With PBEsol+DMFT, we obtain for AuPtIrMn in Pmmm (fixed TiIrPtAu cell) a largest lasting moment of a d shell in the paramagnet of 3.846 μB and a largest instantaneous moment of a d shell of 3.966 μB.